DFT results

Sn6Se5 (space group C2/m)
functional: r²SCAN
mean distance between the tin site and the 5 closest atoms: 3.011 Å

HfZrSn2O8 (space group Pm)
functional: r²SCAN
mean distance between the tin site and the 5 closest atoms: 2.091 Å